formula  space group  system  method  ionization potential [eV]
WMoS4  C2/m  sheet, 1 layer  PBE  5.72